Simulation summary

| Formula | Symmetry | Functional | Mean density of states in a window of roughly ±0.4 eV centred on EF [states/eV per atom] |
|---|---|---|---|
| Al₅W₂ | P4/mbm | HSE | 0.343 |